- hexagonal PtCu2Sn2 [P-6m2, No. 187]: rVV10 average volume per atom 19.6 A^3/atom